formula  symmetry  system  method  remark  result
rhombohedral Ca₂Hf₇O₁₆  #148  interstitial sulfur atom  r2SCAN meta-GGA  -  binding energy of a single interstitial S atom -3.58 eV; volume change on inserting one S atom 18.2 Å³; net cell magnetic moment change ΔM for one added S atom 0.00 μ_B
tetragonal Li₃PdAu₄(104)  #123  -  r2SCAN meta-GGA  -  E_ads of OH (r2SCAN) -0.76 eV; E_ads of OOH (r2SCAN) 2.77 eV; OH adsorption energy minus OOH adsorption energy with the r2SCAN meta-GGA functional -3.531 eV
orthorhombic TaPdPt₂  #59  -  r2SCAN+rVV10  -  shear modulus 101 GPa; Young's modulus E 271 GPa
Ti2MoPb  Fm-3m  (110) surface  r2SCAN meta-GGA  -  E_vac − EF 4.28 eV
rock-salt SrO  -  put: donor, on: cation, density: saturated, kelvin: 300, level: r2scan  py-sc-fermi, on r2SCAN's energies and band edges  -  common logarithm of the number of conduction electrons per cubic centimetre at 300 K 20.2; log₁₀ of the number of donor atoms incorporated in the lattice per cubic centimeter 20.2; EC − EF at 300 K -0.09 eV
cubic GaAs  -  element: Ga  DFT (PBEsol)  with PBEsol standing in  average ⁷¹Ga isotropic shielding 1378 ppm
orthorhombic La₂Al₃Si(010)  #25  slab: large  BEEF-vdW, on RPBE's structures  -  adsorption energy ΔE_S calculated with the BEEF-vdW functional -3.80 eV
trigonal Co₂Al₂Si(0001)  #164  no spin  r2SCAN meta-GGA  -  surface formation energy 1.99 J m⁻²